First-principles data

Task: estimate the r²SCAN+rVV10 with HSE06 band edges result for F_{Se} in MoWSe4 (P-6m2) (2i, frac. coords. 2/3 1/3 0.37, growth conditions minimizing the defect's E_form).
Answer: defect formation energy ΔHD,q (q = +1, EF = EV) 1.13 eV, defect formation energy ΔHD,q (q = 0, EF = EV) 1.66 eV and defect formation energy ΔHD,q (q = -1, EF = EV) 3.01 eV

Q: What does r²SCAN+U give for the (010) surface of Sr2SnVO6 (P21/c) (ending in O over O and Sr2SnVO2)?
A: The local moment on the vanadium atoms nearest the surface is 0.71 μ_B.

Q: What does r²SCAN with HSE06 band edges give for Ti on Zr's site in Pb4Zr3TiO12 (P1) (site 1a at 0.14 0.69 0.37)?
A: The no. of unpaired e⁻ (charge +1) is 1, the no. of unpaired e⁻ (charge 0) is 0.00, the no. of unpaired e⁻ (charge -1) is 1 and the no. of unpaired e⁻ (charge -2) is 2.

Task: estimate the HSE result for S_{F} in Mg3Ba2F10 (C2/m) (site multiplicity 4, Wyckoff letter i, coordinates 0.37, 0, 0.26) (remark: further charges may be stable).
Answer: (3+/2+) level relative to the valence band maximum 2.23 eV, (3+/2+) level's depth below the conduction band minimum 7.26 eV, (2+/+) level relative to the valence band maximum 2.57 eV, (2+/+) level's depth below the conduction band minimum 6.91 eV, (+/0) level relative to the valence band maximum 3.31 eV and (+/0) level's depth below the conduction band minimum 6.17 eV

Task: estimate the r²SCAN result for dilute F_{O} in rutile RuO2 (remark: with a chemical potential of -1.79 eV for the replaced atom).
Answer: dissolution energy from the elemental solute -2.57 eV

Q: What does r²SCAN give for B2 ZnYb?
A: The enthalpy of formation is -0.4 eV/atom.

Task: estimate the r²SCAN result for neutral v_{B} in Fe2YB2 (I4/mmm) (μ_B at the B-rich limit).
Answer: formation energy without structural relaxation 1.95 eV and net moment change 2.3 μ_B

Q: What does HSE give for the (Zn_{Sn}–Zn_{Sn}) defect complex in cassiterite (SnO2)?
A: The total magnetic moment in charge state -3 is 1 μ_B.

Q: What does r²SCAN give for a (001) slab of monoclinic RuP4 (a half layer of P termination above P)?
A: The unoccupied surface-state position below the conduction band edge is 0.12 eV and the isotropic part of the surface stress tensor (positive for tension) is 3.0 N/m.

Task: estimate the r²SCAN result for a single Ca ↔ Zn site swap in ZnCa2N2 (I4/mmm) (charge: 0) (remark: ends as another defect, in which an exchanged atom lies far from the site that it was given).
Answer: energy required to interchange two atoms on nearby lattice sites 3.70 eV

Q: What does r²SCAN give for dilute N_{S} in Sc4GeS2 (Cmcm)?
A: The solution energy E_sol at solute saturation is 0.64 eV and the volume change is -14.5 Å³ per solute atom.

Task: estimate the r²SCAN+rVV10 result for a (001) slab of Bi2La6Sb3Se (C2/m) (La termination above Bi, La and Sb).
Answer: workfunction 3.0 eV

Q: What does r²SCAN+rVV10 with HSE06 band edges give for interstitial H in CdInPSe (R3m) (in the growth that favours it most)?
A: The defect formation energy ΔHD,q (q = +1, EF = EV) is 0.63 eV, the defect formation energy ΔHD,q (q = 0, EF = EV) is 1.98 eV and the defect formation energy ΔHD,q (q = -1, EF = EV) is 3.46 eV.

Task: estimate the r²SCAN with HSE06 band edges result for S_{P} in PdP2 (C2/c) (at the allowed chemical potentials that minimize its formation energy) (remark: further charges may be stable).
Answer: defect formation energy ΔHD,q (q = +1, EF = EV) -0.01 eV, defect formation energy ΔHD,q (q = 0, EF = EV) 0.98 eV and defect formation energy ΔHD,q (q = -1, EF = EV) 2.27 eV

Q: What does DD-RSH-CAM give for N_{O} in Al2SrSb2O7 (R32) (Wyckoff site 18f, x = -0.0, y = 0.61, z = 0.07)?
A: The (+/0) level relative to the valence band maximum is 0.54 eV, the (+/0) level's depth below the conduction band minimum is 5.14 eV, the (0/-) level relative to the valence band maximum is 3.22 eV and the (0/-) level's depth below the conduction band minimum is 2.47 eV.

Task: estimate the r²SCAN+rVV10 with HSE06 band edges result for N_{S} in Cd5SeS4 (R3m) (Wyckoff site 3a, x = 0, y = 0, z = 0.25) (remark: further charges may be stable).
Answer: (0/-) level relative to the valence band maximum 0.34 eV and (0/-) level's depth below the conduction band minimum 1.37 eV

Q: What does r²SCAN give for the (10-1) surface of Sc6N5 (C2/m) (ending in Sc over Sc4N5)?
A: The isotropic part of the surface stress tensor (positive for tension) is 2.8 N/m.

Task: estimate the HSE result for Hf on Y's site in cubic Y2O3 (Ia-3).
Answer: (+/0) level relative to the valence band maximum 5.18 eV, (+/0) level's depth below the conduction band minimum 0.47 eV, (0/-) level relative to the valence band maximum 5.45 eV and (0/-) level's depth below the conduction band minimum 0.20 eV

Q: What does r²SCAN+rVV10 with HSE06 band edges give for N_{Se} in Sr2Ge2Se5 (P21/c) (Wyckoff position 4e (0.1, 0.09, 0.94), at the chemical potential limit most favorable to the defect)?
A: The formation energy for EF in the middle of the band gap is 2.25 eV.

Task: estimate the HSE result for a (001) slab of alpha-MnMoO4-type VCrO4 (2 O termination above Cr (out of CrO) and 2 O, from the bulk band edges).
Answer: CBM depth below vacuum 4.5 eV

Task: estimate the HSE result for a (011) slab of HgC4N3H5Cl2 (P21/m) (H (out of NH2) termination above H (out of HCl2), 2 C (out of C3N), CNH (out of HgC2N2H2), CN (out of C3N), Cl (out of HCl2), NH (out of NH2) and H, from the bulk band edges).
Answer: ionization potential 6.1 eV

Q: What does r²SCAN+rVV10 with HSE06 band edges give for La_{Ba} in TiBa4Sb4 (P42/nmc)?
A: The full width at half maximum of the emission band at 300 K for hole capture at charge 0 is 0.24 eV.

Task: estimate the r²SCAN result for the (111) surface of Ba2MgUO6 (Fm-3m) (ending in half a plane of Mg over BaO3).
Answer: position of filled surface states above the valence band edge 0.25 eV and isotropic part of the surface stress tensor (positive for tension) -1.3 N/m

Q: What does r²SCAN+rVV10 give for La2SiBr2 (P-3m1)?
A: The energy above hull (E_hull) is 21 meV atom⁻¹, the cohesive energy is 4.88 eV/atom and the density ρ is 4.66 g/cm3.